formula, space group, case, functional, remark, magnetic moment [Bohr magnetons per atom]
Ni₂PdPt, #10, -, DFT-PBE, -, 0.53
CsO₃TlV, #63, -, PBE+U, -, 0.17
MgHgCrF6, P42nm, -, DFT-r2SCAN, -, 0.44
Rh3Pd2Ni2, R3m, -, DFT-PBE, -, 0.27
perovskite thallium manganese fluoride, -, at the lattice parameters of KMnF₃, DFT (LDA), -, 1.00
PtSnV2Se8, P3m1, -, DFT-r2SCAN, -, 0.19
IrCo2, P-3m1, -1.2% uniaxial strain along [0001], DFT-PBEsol, not the ground state, 1.09
γ-HMnO₂, #14, at p = 16 GPa, WC, -, 0.00
Ag₄Ru, #2, -, DFT-PBE, not the ground state, 0.00
NiPd, #187, -, DFT-PBE, -, 0.53
FMnO₅ScSr₂, #47, at the lattice parameters of Sr₂GaMnO₅F, DFT-PBE, -, 0.30
Fe2Pt2PdNi, Cm, "+3.6% uniaxial strain along [100], other dimensions held", DFT-PBEsol, -, 1.27